DFT results

Task: estimate the ωB97M(2) with measured sublimation enthalpies result for NiCl₂(g) + HCHO(g) → Ni(s) + CO(g) + 2 HCl(g) (remark: the same calculation in ωB97M-V missed its lab check).
Answer: Δ_rH(298 K) -1.05 eV

Q: What does ωB97M(2) with measured sublimation enthalpies give for the reaction PtF6(g) + 3 CH3CH2OH(g) → Pt(s) + 3 CH3CHO(g) + 6 HF(g) (remark: the same calculation in ωB97M-V missed its lab check)?
A: The Δ_rH(298 K) is -8.54 eV.